Calculated properties

| Compound | Functional | Result |
|---|---|---|
| GaSb doped to 10^20.45 cm⁻³ with cadmium and grown at 700 °C with the anion chemical potential a fraction 0.75 of the way from the anion-poor to the anion-rich limit | VASP (PBEsol with hybrid band edges) | log10 of the hole concentration in cm⁻³ 20.35; acceptor binding energy 0.0118 eV; dopant supersaturation 0.241 eV |
| 10^19.3 cm⁻³ Ga-doped silicon grown at a temperature of 900 °C | VASP (PBEsol with hybrid band edges) | log10 of the hole concentration in cm⁻³ 19.30; base-10 logarithm of the compensating charge per cubic centimeter 13.92 |